r²SCAN+rVV10 gives the reaction Si-O + HCl → Si-Cl + H-O of one molecule with one Si-O bond in low-density a-SiO2 (pre-reaction complex at one 1.62 Å bond chosen for a low-energy transition state, attacked Si bonded to 4 O, leaving O bonded to 2 Si, Si–O–Si angle 123°) (remark: the glass is a bond-switching model) a distance from the attacked Si to the leaving O of 1.62 Å, a distance from the attacked Si to the molecule's Cl of 3.70 Å, a distance from the molecule's Cl to the transferred H of 1.29 Å and a distance from the leaving O to the transferred H of 4.56 Å.

r²SCAN+rVV10 gives the reaction Si-O + CH3OH → Si-OCH3 + H-O of one molecule with one Si-O bond in a-HfSiO4 (bond length 1.6 Å, one bond selected for a low transition-state energy, attacked Si (CN: 4 O), leaving O (CN: 1 Si, 1 Hf) at 151° to the Si–O bond, molecule beside the bond, not yet reacted) (remark: a learned potential made the glass; other bonds change too) a distance from the attacked Si to the leaving O of 1.60 Å, a distance from the attacked Si to the molecule's O of 4.02 Å, a distance from the molecule's O to the transferred H of 0.98 Å and a distance from the leaving O to the transferred H of 4.43 Å.

r²SCAN+rVV10 gives the reaction Si-O + CH3OH → Si-OCH3 + H-O of one molecule with one Si-O bond in Si30C10O55H30 model of organosilicate glass (SiCOH) with a methyl-to-silicon ratio of 1:3 (initial state with the molecule beside one typical 1.64 Å bond, which joins the target Si (neighbors: 3 O, 1 C) to the leaving O (neighbors: 2 Si, bond angle 132°)) (remark: the glass is a bond-switching model) a distance from the attacked Si to the leaving O of 1.64 Å, a distance from the attacked Si to the molecule's O of 5.06 Å, a distance from the molecule's O to the transferred H of 0.97 Å and a distance from the leaving O to the transferred H of 4.58 Å.

r²SCAN+rVV10 gives the reaction Si-O + H2S → Si-SH + H-O of one molecule with one Si-O bond in amorphous SiOCN with 11% H (modelled as Si40O40N18C10H14) (at one 1.63 Å bond picked for a low transition state, with the attacked Si bonded to 4 O, and the leaving O to 2 Si at an angle of 156° to the bond, in the product) (remark: the glass is a bond-switching model) a distance from the attacked Si to the leaving O of 2.66 Å, a distance from the attacked Si to the molecule's S of 2.12 Å, a distance from the molecule's S to the transferred H of 3.63 Å and a distance from the leaving O to the transferred H of 0.97 Å.

r²SCAN+rVV10 predicts that the reaction Si-O + HBr → Si-Br + H-O of one molecule with one Si-O bond in amorphous Si4O5N2 (at one 1.64 Å bond picked for a low transition state and for a low product, with the attacked Si bonded to 3 O and 1 N, and the leaving O to 2 Si at an angle of 94° to the bond, with the molecule beside it, before it reacts) (remark: a learned potential made the glass) has a distance from the attacked Si to the leaving O of 1.64 Å, a distance from the attacked Si to the molecule's Br of 3.99 Å, a distance from the molecule's Br to the transferred H of 1.44 Å and a distance from the leaving O to the transferred H of 3.92 Å.

r²SCAN+rVV10 gives the reaction Si-O + H2S → Si-SH + H-O of one molecule with one Si-O bond in Si28B6P4O75 glass (a borophosphosilicate with Si, B and P in the atomic proportions 14:3:2) (product of attack on a representative 1.62 Å Si–O bond, attacked Si initially coordinated by 4 O, leaving O by 2 Si at 136° to that bond) (remark: the glass is a bond-switching model) a distance from the attacked Si to the leaving O of 2.95 Å, a distance from the attacked Si to the molecule's S of 2.07 Å, a distance from the molecule's S to the transferred H of 3.49 Å and a distance from the leaving O to the transferred H of 0.97 Å.

r²SCAN+rVV10 predicts that the reaction Si-O + HBr → Si-Br + H-O of one molecule with one Si-O bond in a-La2Si2O7 (precursor state, intact molecule beside a representative 1.66 Å bond in a 118° Si–O–Si bridge, target Si bound to 4 O, departing O to 2 Si) (remark: a learned potential made the glass; other bonds change too) has a distance from the attacked Si to the leaving O of 1.65 Å, a distance from the attacked Si to the molecule's Br of 3.19 Å, a distance from the molecule's Br to the transferred H of 1.44 Å and a distance from the leaving O to the transferred H of 2.12 Å.

r²SCAN+rVV10 predicts that the reaction Si-O + H2S → Si-SH + H-O of one molecule with one Si-O bond in fluorinated silica glass (SiOF) at 7 at.% F (simulated as Si36F8O68) (in the transition-state structure for one 1.63 Å bond of the attacked SiO4 unit, selected for a low-energy TS, the leaving O bridging 2 Si at an angle of 132°) (remark: the glass is a bond-switching model; the highest of 2 saddles) has a distance from the attacked Si to the leaving O of 2.35 Å, a distance from the attacked Si to the molecule's S of 2.21 Å, a distance from the molecule's S to the transferred H of 2.45 Å and a distance from the leaving O to the transferred H of 0.97 Å.